{"compound": "Bi2InSbTe6", "system": "(010) film, thickness t ≈ 10 Å (ordered-cell indices), V substitution at the outermost Sb sites", "method": "MGGAC", "net magnetic moment μ [μB per atom]": 0.2}
{"compound": "ZrTiNi2Ge2", "space_group": "P-4m2", "method": "HSE06", "volumetric mass density [g/cm^3]": 7.090, "mean nearest-neighbour (NN) spacing [angstrom]": 2.469, "Ti–neighbour distance averaged over the 4 closest atoms [angstrom]": 2.443, "Zr–neighbour distance averaged over the 4 closest atoms [angstrom]": 2.520}